First-principles data

tetragonal BaCa3Mg4P4H4 in I4mm, no. 107 by PET-OMat-S (machine-learned potential) => transverse speed of sound in a polycrystal 3.167 km/s, elastic Debye temperature 393.2 K
cubic V3Al2C in P4_132, no. 213, substitutional B impurity at the C site, 25% B by HSE06 => density of states within about 0.4 eV of the Fermi level 0.359 states/eV per atom
tetragonal TaNbZn2 in P4mm, no. 99 by HSE06 => computed band gap 0.0 eV
(10-10) alpha2-Ti3Al surface, 9.9 Å film by rVV10 (remark: doubtful: it includes the strain energy of another functional's geometry) => surface energy 2.2 J/m2
rock-salt HfN in Fm-3m by HSE06 => computed band gap 0.0 eV; vs lab value: band gap = 0 eV (a metal, no gap)
tetragonal Zr2Ir3PtSi4 in P-4m2, no. 115, neutral antisite Zr on the Ir sublattice (4-fold site), 40-atom cell, from the pure elements by mBEEF (remark: doubtful: it includes the strain energy of another functional's geometry) => formation energy 1.3 eV
BaCu2Si in R-3m, neutral Si-on-Cu antisite, 32-atom cell, from the pure elements by GAM (remark: doubtful: it includes the strain energy of another functional's geometry) => formation energy 0.0 eV
rhombohedral Ag2MnSnBr6 in R-3, no. 148 by HSE06 => computed band gap 3.2 eV